Computed values

At the r²SCAN+rVV10 level, rhombohedral Bi₂Ge₃S₆ in R3m shows a R at λ = 450 nm of 46 %, a R at λ = 550 nm of 46 %, a R at λ = 633 nm of 45 % and a R at λ = 650 nm of 45 %.